First-principles data

Crystal	Case	Method	Remark	Result
amorphous SiO2 with 4.1 OH per nm²	reaction O-H* + Zr(NMe2)4 → O-Zr(NMe2)3* + HNMe2 (Zr(NMe2)4 = tetrakis(dimethylamido)zirconium) at a full inhibitor layer of (dimethylamino)trimethylsilane (bound by SiMe3(NMe2) + H* → SiC3H9* + C2H7N; 2.8 per nm²), less one molecule per cell,, 1.45 nm² cell, gas at 10 Pa	transition-state theory on r²SCAN+rVV10	not checked against measurements; one patch of a glass that a learned potential made; the slab has a lower form; with estimated vibrations	E<sub>A</sub> (Arrhenius) for volatile product desorption at 250 °C 0.72 eV; log10 of the pre-exponential factor for product desorption in s⁻¹ at 250 °C 17.4; decadic logarithm of the rate constant for release of the gaseous product from the surface in s⁻¹ at 250 °C 10.4
amorphous HfO<sub>2</sub> with 6.7 OH per 100 Å² of surface	reaction [C4H10O3P]H* + Ru(EtCp)2 → [C4H10O3P]Ru(EtCp)* + EtCpH (Ru(EtCp)2 = bis(ethylcyclopentadienyl)ruthenium) at a full inhibitor layer of butylphosphonic acid (bound by BuPO3H2 + OH* → PC4H10O3* + H2O; 3.3 per nm²), surface cell area 1.19 nm², p = 10 Pa	transition-state theory on ωB97M-V//r²SCAN+rVV10	not checked against measurements; one patch of a glass that a learned potential made; with estimated vibrations	E<sub>A</sub> (Arrhenius) for volatile product desorption at 250 °C 0.69 eV; decadic logarithm of the rate constant for release of the gaseous product from the surface in s⁻¹ at 250 °C 12.1